Simulation summary

Formula  Symmetry  System  Theory  Lattice thermal conductivity in its best direction at 100 K by the Boltzmann equation in r2SCAN [W/(m K)]  Mean lattice thermal conductivity with one isotope of each element at 100 K by the Boltzmann equation in r2SCAN [W/(m K)]  Share of the heat-carrying phonons' scattering that is by four-phonon collisions at 100 K by the Boltzmann equation in r2SCAN [%]  Free path beyond which half of the heat is carried at 100 K by the Boltzmann equation in r2SCAN [nm]  Lattice thermal conductivity along a at 100 K by the Boltzmann equation in r2SCAN [W/(m K)]  Lattice thermal conductivity along b at 100 K by the Boltzmann equation in r2SCAN [W/(m K)]
Cd3Cs2Te4  Pnma  temperature: 100  r²SCAN+rVV10  1.03  0.88  7.8  48.1  0.66  1.03